Simulation summary

Formula; Space group; Case; Functional; E_sol(Os_Nb) [eV]; Solution energy of Os on the Nb site at saturation [eV]; Os_Nb defect relaxation volume ΔV_rel [Å3]; Binding energy between a vacancy and substitutional osmium on the niobium site [eV]
niobium subcarbide; No. 164; dilute Os impurity; r2SCAN; 1.08; 1.56; -4.8; 0.77